Simulation summary

1. (101) tetragonal intermetallic ZrTa<sub>2</sub>Al<sub>4</sub> surface [I4/mmm], 12.6 Å film: r2SCAN+SOC E<sub>vac</sub> − E<sub>F</sub> 4.56 eV
2. (11-20) rhombohedral strontium lanthanum phosphide SrLa<sub>2</sub>P surface [R3m], 8.1 Å film: DFT (r2SCAN) E<sub>vac</sub> − E<sub>F</sub> 2.62 eV